Simulation summary

compound; symmetry; system; theory; result
Heusler Co2NbGa; -; (110) surface, terminated by Co2NbGa over Co2NbGa; r²SCAN; "vertical relaxation of surface cobalt (negative towards the centre of the slab) -0.12 Å; vertical relaxation of surface niobium (negative towards the centre of the slab) 0.00 Å; vertical relaxation of surface gallium (negative towards the centre of the slab) 0.06 Å"
Ba2LaRuO6; R-3, No. 148; (11-20) surface, terminated by half a layer of O over O; r²SCAN; vertical relaxation of surface oxygen (negative towards the centre of the slab) -0.49 Å
C14H20CoCuN4O12; P-1; (-111) surface, ending in H over H and O; r2SCAN+rVV10; vertical relaxation of surface hydrogen (negative towards the centre of the slab) 0.09 Å
Ni2FeO2(BO3); Pbam, No. 55; (001) surface, terminated by half a layer of Ni3O4 over NiFe2O6B2; r2SCAN+U; vertical relaxation of surface nickel (negative towards the centre of the slab) -0.19 Å
monoclinic NiP2; C2/c; (100) surface, ending in P over Ni; r²SCAN; vertical relaxation of surface phosphorus (negative towards the centre of the slab) -0.38 Å
VRh2Zn; Pmmm; (001) surface, ending in half a plane of Zn over Rh; r²SCAN; vertical relaxation of surface zinc (negative towards the centre of the slab) -0.10 Å
B19 VPt; Pmma, No. 51; (101) surface, terminated by V over Pt; r²SCAN; vertical relaxation of surface vanadium (negative towards the centre of the slab) -0.18 Å
YMoN3; C2/c, No. 15; (110) surface, terminated by half a layer of N over Y; r²SCAN; vertical relaxation of surface nitrogen (negative towards the centre of the slab) -0.11 Å
ErCd3; Cmcm, No. 63; (001) surface, terminated by ErCd3 over ErCd3; r²SCAN; "vertical relaxation of surface erbium (negative towards the centre of the slab) -0.06 Å; vertical relaxation of surface cadmium (negative towards the centre of the slab) 0.13 Å"
lithium hexafluorostannate; P4_2/mnm, No. 136; (001) surface, terminated by LiF2 over SnF2; r²SCAN; "vertical relaxation of surface fluorine (negative towards the centre of the slab) -0.03 Å; vertical relaxation of surface lithium (negative towards the centre of the slab) -0.19 Å"
alpha-distrontium diphosphate; -; (011) surface, terminated by Sr over O; r²SCAN; vertical relaxation of surface strontium (negative towards the centre of the slab) -0.45 Å
CeRh2Ge2; I4/mmm; (103) surface, ending in Rh over Ge; r²SCAN; vertical relaxation of surface rhodium (negative towards the centre of the slab) -0.57 Å
Ba3SrCa2Te6; C2/m; (100) surface, ending in Te over BaCaTe; r2SCAN+rVV10; vertical relaxation of surface tellurium (negative towards the centre of the slab) 0.00 Å
TaIr; Pmma, No. 51; (100) surface, terminated by TaIr over TaIr; r²SCAN; "vertical relaxation of surface tantalum (negative towards the centre of the slab) 0.11 Å; vertical relaxation of surface iridium (negative towards the centre of the slab) -0.18 Å"
SrAuAl4Ge2; R-3m, No. 166; (10-14) surface, terminated by Al over Al and Ge; r²SCAN; vertical relaxation of surface aluminum (negative towards the centre of the slab) -0.28 Å
Y3Si2O8Cl; Pnma, No. 62; (010) surface, terminated by half a layer of YCl over O; r²SCAN; "vertical relaxation of surface yttrium (negative towards the centre of the slab) -0.38 Å; vertical relaxation of surface chlorine (negative towards the centre of the slab) 0.84 Å"
TbRh2B2C; I4/mmm, No. 139; (101) surface, terminated by half a layer of Tb over Rh; r²SCAN; vertical relaxation of surface terbium (negative towards the centre of the slab) -0.42 Å
BaCu8P4; I4/m, No. 87; (310) surface, terminated by Cu over Cu and Cu; r²SCAN; vertical relaxation of surface copper (negative towards the centre of the slab) -0.38 Å
Ruddlesden–Popper Li2La2Ti3O10; -; (001) surface, terminated by half a layer of Li over O; r²SCAN; vertical relaxation of surface lithium (negative towards the centre of the slab) -0.50 Å
WSi2O6; C2/c, No. 15; (110) surface, terminated by O over WO; r2SCAN+U; vertical relaxation of surface oxygen (negative towards the centre of the slab) 0.04 Å
low-temperature Ru2Ge3; -; (010) surface, terminated by 2 Ge over 2 Ru; r²SCAN; vertical relaxation of surface germanium (negative towards the centre of the slab) -0.58 Å
La2Rh5B4; Fmmm, No. 69; (001) surface, terminated by half a layer of Rh over La; r²SCAN; vertical relaxation of surface rhodium (negative towards the centre of the slab) -0.13 Å
fluorite-type PtGa2; Fm-3m, No. 225; (110) surface, terminated by half a layer of PtGa2 over PtGa2; r²SCAN; "vertical relaxation of surface platinum (negative towards the centre of the slab) -0.13 Å; vertical relaxation of surface gallium (negative towards the centre of the slab) -0.12 Å"
ScCo2; Fd-3m; (100) surface, ending in half a plane of Co over Sc; r²SCAN; vertical relaxation of surface cobalt (negative towards the centre of the slab) -0.18 Å
CuAl2-type Zr2Ni; -; (211) surface, terminated by Ni over Zr; r²SCAN; vertical relaxation of surface nickel (negative towards the centre of the slab) -0.17 Å
Heusler Ni2ZrGa; -; (110) surface, terminated by Ni2ZrGa over Ni2ZrGa; r²SCAN; "vertical relaxation of surface nickel (negative towards the centre of the slab) -0.13 Å; vertical relaxation of surface zirconium (negative towards the centre of the slab) 0.17 Å; vertical relaxation of surface gallium (negative towards the centre of the slab) -0.03 Å"
GdAgGe; P-62m, No. 189; (10-10) surface, terminated by half a layer of GdAgGe over Ag; r²SCAN; "vertical relaxation of surface germanium (negative towards the centre of the slab) 0.07 Å; vertical relaxation of surface gadolinium (negative towards the centre of the slab) -0.14 Å; vertical relaxation of surface silver (negative towards the centre of the slab) -0.32 Å"
BaSrMnSe3; Pnma; (101) surface, ending in Sr over 2 Se and BaSe; r2SCAN+rVV10; vertical relaxation of surface strontium (negative towards the centre of the slab) -0.63 Å
HoTi2Ga4; I4/mmm, No. 139; (100) surface, terminated by 2 Ga over HoTi2; r²SCAN; vertical relaxation of surface gallium (negative towards the centre of the slab) -0.04 Å
HfZr3Ru4; R-3m; (11-20) surface, ending in HfZr3Ru4 over HfZr3Ru4; r²SCAN; "vertical relaxation of surface hafnium (negative towards the centre of the slab) -0.01 Å; vertical relaxation of surface zirconium (negative towards the centre of the slab) 0.04 Å; vertical relaxation of surface ruthenium (negative towards the centre of the slab) -0.19 Å"
GdFe2Si2; I4/mmm, No. 139; (001) surface, terminated by half a layer of Gd over Si; r²SCAN; vertical relaxation of surface gadolinium (negative towards the centre of the slab) -0.23 Å
Gd3CuSiS7; P6_3, No. 173; (11-20) surface, terminated by Gd over GdS; r²SCAN; vertical relaxation of surface gadolinium (negative towards the centre of the slab) -0.34 Å